Computed values

| Formula | Symmetry | System | Theory | Remark | Result |
|---|---|---|---|---|---|
| SnGeCO | P3m1 | - | PBE+D3(BJ) | doubtful | unit-cell edge length c 6.509 angstrom; average distance from the Sn site to its 3 nearest neighbors 2.335 angstrom |
| ZrSiO4 | P-4m2 | on the lattice of ZrTiO4 | GGA-PBE | - | average nearest-neighbor distance 1.953 angstrom; average distance from the Si site to its 4 nearest neighbors 1.911 angstrom |